Calculated properties

At the transition-state theory on optB88-vdW//r²SCAN+rVV10 (no better than guessing on published processes) level, the initial uptake of MoF6 with no inhibitor on clean (100) face of TiC versus amorphous Si3N4 carrying 4.3 NH2 and 4.3 NH groups per square nanometer (at 10 Pa precursor) (remark: r2SCAN+rVV10 missed its lab check on sticking probabilities; first steps on ideal surfaces, not a film's selectivity; one patch of a glass that a learned potential made; the limits are for a further step that takes 1 s or no time; the slab has a lower form; this approach missed its lab check on selectivity; uptake on TiC(100) may be too high) shows a lower-bound log₁₀ uptake-rate ratio, TiC(100)/Si3N4, at 550 °C of 1.4 and an upper limit of log10 of the uptake rate on TiC(100) over that on Si3N4 at 550 °C of 2.4.